| Compound | Case | Functional | Remark | Orders of magnitude by which uptake on Ru(0001) is faster than on Si3N4 at 150 °C | Orders of magnitude by which uptake on Ru(0001) is faster than on Si3N4 at 250 °C | Orders of magnitude by which uptake on Ru(0001) is faster than on Si3N4 at 350 °C |
|---|---|---|---|---|---|---|
| bare Ru(0001) versus amorphous Si3N4 with 4.3 NH2 and 4.3 NH per nm² | initial uptake of bis(ethylcyclopentadienyl)ruthenium after the inhibitor iodoethane (100 Pa; a layer with a one-molecule gap in each cell wherever it stays), precursor at 10 Pa | transition-state theory on r²SCAN+rVV10 (no better than guessing on published processes) | this method missed its lab check on sticking probabilities; first steps on ideal surfaces, not a film's selectivity; one patch of a glass that a learned potential made; the slab has a lower form; this approach missed its lab check on selectivity; uptake on Ru(0001) may be too high; uptake on Si3N4 is rough | 24.2 | 20.6 | 18.1 |